First-principles data

When a neutral Ge interstitial in Ge3Si3N8 in P-6 (28-atom cell) is calculated with GGA-PBE, the calculated widest gap near the Fermi level is 2.712 eV and the calculated gap between filled and empty levels is 0.165 eV.
When Hg substituting for Al in Li2VAlO4 in P2/m (1 in 4) is calculated with GGA-PBE, the calculated widest gap near the Fermi level is 0.758 eV and the calculated gap between filled and empty levels is 0.000 eV.
When As2SSeBrCl in Pm is calculated with PBE+D3(BJ), the mean distance from Br to its 2 nearest neighbours is 2.790 Å and the mean distance from Cl to its 2 nearest neighbours is 2.673 Å.
When AlInPAs in Pm is calculated with LDA (remark: doubtful: it includes the strain energy of another functional's geometry), the energy of mixing from In2PAs and Al2PAs in the R3m structure is 8.029 meV/atom.
When a (11-20)-oriented Ga2PAs surface in P3m1 (film thickness 5.9 Å) is calculated with GGA-PBEsol, the electron affinity is 4.61 eV.
We ran GGA-PBEsol on Al3Ga3As4P2 in Cm and found that its density is 4.113 g/cm³, its mean distance to the nearest neighbour is 2.402 Å, its lattice constant a is 17.23 Å, its lattice constant b is 3.961 Å, its lattice constant c is 7.926 Å and its β of the conventional cell is 103.3 °.
When a N-on-S substitution in Ca3GeS in Pnma (doped with 12.5% nitrogen) is calculated with r²SCAN, the lattice constant a is 7.582 Å, the lattice constant b is 10.16 Å, the lattice constant c is 7.033 Å, the mean distance from the doped site to its 6 nearest neighbours is 2.473 Å and the change in volume per atom is -2.368 %.
When an isolated sheet of monoclinic indium monoselenide (1-layer) is calculated with PBE+D3, the ionization potential is 5.44 eV.
We ran LDA on a Sb-on-As substitution in gallium(III) arsenide (1/16 substitution) and found that its calculated gap between filled and empty levels is 0.191 eV.
When a Cl-on-S substitution (site 2 of 5) in a sheet of Hf2Zr3S10 (1/20 substitution) is calculated with GGA-PBE (remark: doubtful), the net spin moment of the cell is 0.332 μB and the largest spin moment on one atom is 0.034 μB.
We ran vdW-DF2 on La3YO6 in P3m1 and found that its calculated widest gap near the Fermi level is 3.973 eV and its calculated gap between filled and empty levels is 3.973 eV.
When In2PAs in P3m1 is calculated with revTPSS, the calculated gap between filled and empty levels is 0.054 eV.